| Crystal | Space group | System | Method | Remark | Result |
|---|---|---|---|---|---|
| HfCl4 on mixed F/NH-terminated β-Si3N4(0001), 6.0 F and 6.0 NH per nm² | - | coverage 0.67 per nm², intact | r2SCAN+rVV10 | - | shortest bond from adsorbate Hf to surface F 2.39 Å; largest change in Hf-Cl bond length on adsorption 0.051 Å |
| unsupported (011) nanosheet comprising 3 cationic layers of antipolar Pbca-HfO2 | - | indexed on a 10.0 × 5.2 × 5.0 Å cell, bare | HSE06 on r2SCAN+rVV10 geometries | not checked against measurements; the film left that phase as it relaxed, and what it became depends on the search; the k-mesh can miss a band edge | ionisation energy (mean of both faces) 7.90 eV; electron affinity (mean of both faces) 2.50 eV; calculated band gap (counting any surface states) 5.39 eV |
| SiOCH(CH2N(CH3)2)(CH3) adsorbed on Ni/Si-terminated NiSi(111) precovered with 7.8 O per nm² | - | 1.16 nm² cell | rev-vdW-DF2 | the surface itself rearranges; the layer rearranges into a lower form than its reference; the search may have missed a lower arrangement of the layer | O-Si bond length within the adsorbate 1.66 Å |
| adsorbed CH2C(O)O on Ir(211) | - | - | rev-vdW-DF2 | - | shortest bond from adsorbate C to surface Ir 2.21 Å; shortest bond from adsorbate O to surface Ir 2.07 Å; C-H bond length within the adsorbate 1.10 Å; C-C bond length within the adsorbate 1.48 Å; C-O bond length within the adsorbate 1.29 Å |
| Si0.5Ge0.5(100)-(2×1):Cl (one Cl per dimer atom) | - | etch step (*Si)GeCl3 → *SiCl + GeCl2(g) (GeCl2 leaving; once the site has reacted with 2 HCl), at the Ge that starts bonded to Cl at 2.15, Cl at 2.16, Cl at 2.16 and Si at 2.45 Å, whose 2.16 Å bond breaks, whose 2.45 Å bond breaks, 1.22 nm² cell | transition-state theory on rev-vdW-DF2//r2SCAN+rVV10 | r2SCAN+rVV10 missed its lab check on barriers; includes the strain of a crowded layer; one random arrangement of the alloy | log10 of the rate constant of crossing the barrier in s⁻¹ (25 °C) 2.4; log10 of the rate constant of crossing the barrier in s⁻¹ (250 °C) 6.9; log10 of the rate constant of crossing the barrier in s⁻¹ (600 °C) 9.4 |
| gas-phase reaction BMe2(OSiH3) → BMe(OSiH3) + Me | - | - | PBE0-D3(BJ) | not checked against measurements | bond dissociation enthalpy at 298 K 417.4 kJ/mol; reaction entropy at 298 K and 1 bar 162 J/(mol K) |
| InGaZnO4 in the amorphous state | - | H atom (of a hydroxyl; nearest O at 0.970 and 2.50 Å; its O has Zn at 1.96 Å (which has 4 O), Ga at 2.08 Å (5 O), Zn at 2.31 Å (5 O)) at interstitial H (charge -1; as a hydroxyl; nearest metals Zn at 2.4 Å, Ga at 2.4 Å, Zn at 2.7 Å, In at 3.1 Å and In at 3.3 Å) | HSE06 on r2SCAN geometries | such values missed their lab check, which had only other elements; a learned potential made the glass; metals trap two of the electrons, and in HSE06 such forms are almost never as stable as charge +1; includes a lasting rearrangement of the glass | quadrupole coupling C_Q of ²H 0.293 MHz; field-gradient asymmetry η 0.01 |
| silicon | Fd-3m, cubic | In_Si at the (111) CTB, charge 0, with its carrier, as in a heavily doped crystal | r2SCAN (VASP) | - | relaxation volume (far from the fault) 11.4 Å³ |
| amorphous In-Zn oxide (In:Zn = 1:3) | - | Zn atom (bonded to 4 O at 1.93 to 2.02 Å) (the lower in coupling of 2 such), defect-free, quenched sample 1 | HSE06 on r2SCAN geometries | such values missed their lab check; a learned potential made the glass | quadrupole coupling C_Q of ⁶⁷Zn -11.0 MHz |
| TaB | Cmcm | r2SCAN structure, axes c < a < b | r2SCAN+SOC + Boltzmann transport with a constant relaxation time | the same calculation in r2SCAN missed its lab check on Hall coefficients for a constant mean free path | ordinary weak-field Hall coefficient at 295 K (negative if electron-like) (field along a) -6.06 ×10⁻¹⁰ m³/C; ordinary weak-field Hall coefficient at 295 K (negative if electron-like) (field along b) -3.40 ×10⁻¹⁰ m³/C; ordinary weak-field Hall coefficient at 295 K (negative if electron-like) (field along c) -11.4 ×10⁻¹⁰ m³/C; ordinary weak-field Hall coefficient at 295 K (negative if electron-like) (averaged over directions) -6.95 ×10⁻¹⁰ m³/C |
| Hf(NEt2)4 adsorbed on amorphous SiO2 with 4.1 OH per nm² | - | coverage 0.34 per nm², intact | r2SCAN+rVV10 | one small patch, and a learned potential made the glass; the surface is metastable, as it has a lower form; at best metastable, as a reacted form is lower in r2SCAN+rVV10 | shortest hydrogen bond (O-H···N, from the surface's H to the acceptor) 1.62 Å; largest change in Hf-N bond length on adsorption 0.059 Å; largest change in C-N bond length on adsorption 0.027 Å; largest change in C-C bond length on adsorption -0.011 Å |
| gaseous HfCp2Cl2 | - | 10 Pa in 100 Pa of N2 | unimolecular rate theory on PBE0-D3(BJ) | the same calculation in ωB97M-V missed its lab check on main-group rates | log10 of an upper bound on the total one-step unimolecular decomposition rate in s⁻¹ (100 °C) -31.1; log10 of an upper bound on the total one-step unimolecular decomposition rate in s⁻¹ (200 °C) -20.2; log10 of an upper bound on the total one-step unimolecular decomposition rate in s⁻¹ (300 °C) -13.0; log10 of an upper bound on the total one-step unimolecular decomposition rate in s⁻¹ (400 °C) -8.1; temperature at which an upper bound on the total one-step unimolecular decomposition rate reaches 0.01 s⁻¹ 585 °C |
| amorphous indium gallium zinc oxide with an atomic ratio of In:Ga:Zn = 5:1:3 | - | Zn atom (neighbours O at 1.91, 1.96 and 1.97 Å; nearest metal Zn at 2.66 Å; 1.71 Å from the defect) at an O vacancy (charge +1; the missing O was bonded to 2 In and 2 Zn; nearest metals Zn at 1.7 Å, In at 2.1 Å, In at 2.2 Å, Zn at 2.9 Å and Zn at 3.4 Å) | LAK on r2SCAN geometries | not checked against measurements; a learned potential made the glass; the structure isn't a minimum in HSE06; it may ionize in a larger cell; the isotropic part lacks core polarization; this form is never the stable one in HSE06 | isotropic ⁶⁷Zn hyperfine coupling 177 MHz; principal ⁶⁷Zn hyperfine value (smallest in size) 168 MHz; principal ⁶⁷Zn hyperfine value (middle in size) 169 MHz; principal ⁶⁷Zn hyperfine value (largest in size) 193 MHz |
| bare Mo(110) surface | - | ordered monolayer of the carboxylic acid C13H23F3O2 (R-COOH → RCOO* + ½ H2, R = 12,12,12-trifluorododecyl), 4.09 molecules per nm², 2 per cell | optB88-vdW on rev-vdW-DF2 geometries | not checked against measurements; a carboxylate has bent over, and binds through its carbon too | reaction energy per molecule (from the uncoated surface and the gas, negative if favourable) -3.79 eV |
| fourth transition state in the aqueous cleavage of the Si-O bond of Si(OH)3-OAs(OH)2 (a cluster model of arsenic-doped oxide) by HF with H3O⁺ | - | 3 further explicit waters, etchant at 1 mol/L, its parts already together, associative path; at this point: Si-O breaks | ωB97M-V/SMD//B3LYP-D4 | - | Si-O Wiberg bond order (bond to the leaving group) 0.19; intrinsic atomic orbital charge on the central Si 1.97 e; intrinsic atomic orbital charge on the leaving O -0.80 e |
| Li substituting for W in amorphous WN | - | mean over sites | DFT-r2SCAN | not checked against measurements; a learned potential made the glass; only 1 site gave a value; sites were chosen for an easy hop of the host's atom | binding energy to a neighbouring W vacancy (positive if they attract) -0.78 eV |